Simulation summary

scalar-relativistic r2SCAN gives an isolated neutral Fe–Sr atom pair (classical trajectories on the repulsive branch of the lowest potential curve found, Fe impinging on stationary Sr, laboratory impact energy) (remark: not checked against measurements) a nuclear stopping cross section (at 164 eV) of 285 eV Å², a nuclear stopping cross section (at 491 eV) of 549 eV Å², a nuclear stopping cross section (at 1637 eV) of 1030 eV Å² and a nuclear stopping cross section (at 4912 eV) of 1580 eV Å².